DFT results

ωB97X-D3(BJ) gives gaseous InMe(dmae)⁻ (singlet, anion of: (2-dimethylaminoethoxo)(methyl)indium) a central atom–ligand distance d(In–C) of 2.308 Å, an In–O distance of 2.191 Å, an In–N distance of 2.837 Å, a C-In-N bond angle of 87 °, a C-In-O bond angle of 95 ° and a N-In-O bond angle of 70 °.

scalar-relativistic r2SCAN gives the iron–rubidium neutral-atom pair in isolation (lowest-energy electronic state found) an ε_HOMO(R = 2 Å) of -3.41 eV, an ε_HOMO(R = 2.2 Å) of -3.29 eV, an ε_HOMO(R = 2.4 Å) of -2.84 eV and an ε_HOMO(R = 2.6 Å) of -2.47 eV.

optB88-vdW//rev-vdW-DF2 predicts that the reaction Ti(N(CH3)2)4(g) + 3/2 [AlI3]2(g) + 5/2 H2(g) → Al3Ti(s) + 4 CH3NCH2(g) + 9 HI(g) (remark: this method missed its lab check, putting depositions too far uphill) has a reaction energy without zero-point or thermal corrections of 15.54 eV, a free energy change of the reaction at 200 °C, 1 bar of each gas of 9.07 eV, a free energy change of the reaction at 300 °C, 1 bar of each gas of 7.92 eV and a free energy change of the reaction at 400 °C, 1 bar of each gas of 6.78 eV.

CCSD(T)//ωB97X-D3(BJ) predicts that electron-impact ion-pair formation from gas-phase SiH₃(NSi₂H₆) yielding SiH₃⁻ and rearranged NSi₂H₆⁺ (remark: not checked against measurements) has a thermochemical reaction threshold ΔE(0 K) of 9.08 eV.

DD-RSH-CAM gives Be incorporated on the Sn sublattice in cassiterite (tin(IV) oxide) (remark: this charge state isn't settled) a dNN(Be–O) at q = -2 of 1.58 Å and a Be dopant offset from the lattice site at q = -2 of 0.95 Å.

ωB97M-V//r2SCAN+rVV10 predicts that N₂H₄ on an a-InGaZnO₄ surface with an OH density of 6.9 nm⁻² (intact molecule, surface coverage 0.86 nm^-2) (remark: not checked against measurements; one small patch, and a learned potential made the glass; the surface is metastable, as it has a lower form) has a binding energy to the surface (negative if bound) of -1.32 eV.

HSE06 predicts that a Si dangling bond (backed by three Si, a centre of the Pb family) near the interface of Si(111)/SiO₂ system (Si side of interface 2, d = 0.8 Å) (remark: one site in one model) has a net magnetic moment (spin only) in charge state -1 of 0.00 μB, a Si–Si bond length, the shortest bond of the Si atom, in charge state -1 of 2.365 Å and an IAO atomic charge of Si for the defect in charge state -1 of -0.27 e.

r2SCAN+SOC + a Boltzmann size-effect model gives L12 Ag₃Mg (Pm3̄m, no. 221) (Fuchs–Sondheimer p = 0, no grain-boundary scattering, averaged over orientations) (remark: not checked against measurements; its bulk resistivity comes from a calculation that missed its lab check) an electrical resistivity as a 5 nm thin film at 295 K of 10.6 μΩ cm, an electrical resistivity as a 10 nm thin film at 295 K of 7.09 μΩ cm, an electrical resistivity as a 20 nm thin film at 295 K of 5.14 μΩ cm and an electrical resistivity as a 50 nm thin film at 295 K of 3.87 μΩ cm.

r2SCAN+rVV10 predicts that aniline adsorbed on GaN(0001), with NH2 on three in four of the top Ga atoms and NH3 on the rest (intact molecule, surface coverage 0.95 nm^-2) (remark: the slab has an unscreened polarization field) has a distortion energy of the surface on adsorption of 0.02 eV, a deformation energy of the adsorbate of 0.01 eV, an interaction energy of the deformed adsorbate and surface of -0.70 eV and a non-local dispersion part of the adsorption energy of -0.36 eV.

optB88-vdW//rev-vdW-DF2 predicts that *SiCl₂I → *SiCl₂ + *I on t-MoSi₂(112) (tetragonal phase, Si-terminated) (remark: the same calculation in rev-vdW-DF2 missed its lab check) has an activation barrier relative to the adsorbed reactant of 0.24 eV.

ωB97M-V//PBE0-D3(BJ) gives the gas-phase reaction In(NEtMe)3 → In(NHMe)(NEtMe)2 + C2H4 (remark: not checked against measurements) an enthalpy of reaction at 298 K of 79.1 kJ mol⁻¹, a ΔG_rxn at 298 K and 1 bar of 27 kJ mol⁻¹, a ΔG_rxn at 500 K and 1 bar of -9 kJ mol⁻¹ and a ΔG_rxn at 700 K and 1 bar of -45 kJ mol⁻¹.

RPBE//rev-vdW-DF2 gives an adlayer of CHC on Ni/Si-terminated NiSi(111) (1.16 nm² cell) (remark: not checked against measurements; the surface itself rearranges; lies above a mixture of thinner and denser layers in rev-vdW-DF2) an average formation energy per adsorbate at a coverage of 7.8 nm⁻², relative to gas-phase CH₄ and H₂ of 4.14 eV.

LAK + Landauer transport predicts that the Os₂Al₃-type Ru₂Al₃ 90° (1 0 3̄)/(5̄ 3 6) asymmetric GB (remark: the same calculation in r2SCAN missed its lab check on pure metals' clean boundaries) has a specific resistance of 3.04 fΩ m², a ⟨R⟩ for electrons impinging from the (1 0 3̄) grain of 55.8 %, a ⟨R⟩ for electrons impinging from the (5̄ 3 6) grain of 61.7 % and a conductance per area from the Landauer formula of 0.1933 ×10¹⁵ S/m².

RPBE//rev-vdW-DF2 gives AlClI adsorbed on Al-terminated γ-TiAl(110) (remark: the same calculation in rev-vdW-DF2 missed its lab check) a formation energy referenced to solid Al and gas-phase HCl, HI and H₂ of -2.96 eV.

rev-vdW-DF2 predicts that an ordered monolayer of the phosphonic acid C10H6F17O3P (R-PO(OH)2 → RPO3H* + ½ H2, R = 1H,1H,2H,2H-perfluorodecyl) on bare Ag(111) (3.47 molecules per nm², 1 per cell) has a count of tail torsion angles in the gauche state of 0 per cell, a mean count of surface attachment bonds of 3 per molecule and a bond length ⟨r(O_mol–Ag_surf)⟩ of 2.39 Å.

Experimentally, AlAs (F-43m) has a = 5.66 Å (zincblende, 291 K). r²SCAN gives zinc-blende aluminium arsenide an a-axis length of 5.677 Å.

a collision-limit estimate on r2SCAN-D4//PBE0-D3(BJ) predicts that the gas-phase reaction SeMe(NH2) → SeMe + NH2 (remark: not checked against measurements) has a log10(k∞,max/s⁻¹) at 200 °C of -7.1, a log10(k∞,max/s⁻¹) at 300 °C of -2.8 and a log10(k∞,max/s⁻¹) at 400 °C of 0.2.

HSE06 gives a substitutional Y impurity in diamond cubic elemental silicon (Fd3̄m, no. 227) (q = 0, S = 1/2, approximately C1 symmetry) (remark: sensitive to the k-mesh) a total silicon spin population of 0.95 electrons and a total yttrium spin population of 0.05 electrons.

r²SCAN predicts that an O atom (bonded to 3 In; 3.44 Å from the defect) at interstitial H (charge +1; as a hydroxyl; nearest metals In at 2.6 Å, In at 2.7 Å, In at 2.8 Å, In at 2.9 Å and In at 3.0 Å) in amorphous oxide of In and Ga in the atomic ratio 3:1 (remark: such values missed their lab check; a learned potential made the glass; includes a lasting rearrangement of the glass) has an oxygen-17 quadrupolar coupling C_Q of 3.69 MHz and an electric-field-gradient (EFG) asymmetry η of 0.80.

HSE06 predicts that the Si vacancy in zircon-type hafnium(IV) silicate (charge -2, spin 1, about C2 symmetry, nucleus: Hf with 8 O at 2.05 to 2.27 Å, 2.05 Å from the atom with the most spin, mean of 2 alike) (remark: this charge is never the stable one; the isotropic part lacks core polarization) has an isotropic hyperfine coupling constant of ¹⁷⁷Hf of -4.22 MHz and a ¹⁷⁷Hf anisotropic hyperfine parameter b (A∥ = a + 2b) of 1.35 MHz.

r2SCAN-D4//ωB97X-D3(BJ) gives the appearance of H⁺ from gaseous H₂S under electron impact (co-products: SH + 2 e⁻) (remark: not checked against measurements) a thermochemical reaction threshold ΔE(0 K) of 17.37 eV.

RPBE at r2SCAN's lattice predicts that N incorporated on the O sublattice next to Ga incorporated on the Hf sublattice in monoclinic ordered Hf₀.₅Zr₀.₅O₂ (Pc, no. 7) (polar orthorhombic phase, Hf and Zr in alternate (001) planes, charge +2, at a 4-fold site of O, C1 symmetry, local vibrational mode: the only one) (remark: its lab check passed, but had no case like this) has a harmonic frequency ω of 918 cm-1.

r2SCAN+rVV10 predicts that a single Co adatom on 1 ML pseudomorphic Al/Ru(0001) (remark: functionals disagree on its spin; the added element's arrangement is assumed) has an adatom–Al bond length (shortest) at the lowest-barrier diffusion transition state of 2.33 Å, a Δz from the clean surface's topmost atom, at the saddle point of the hop with the lowest activation energy of 1.75 Å and an absolute value of the Hirshfeld-projected spin moment on the adatom, easiest-hop TS of 1.74 μB.

rev-vdW-DF2//r2SCAN+rVV10 gives atomic H adsorbed on diamond(111), with one H on each top C atom (adsorbate density 1.14 nm^-2) (remark: not checked against measurements) a binding energy to the surface (negative if bound) of -0.14 eV and an adsorption energy with respect to 1/2 H₂(g) of 2.29 eV.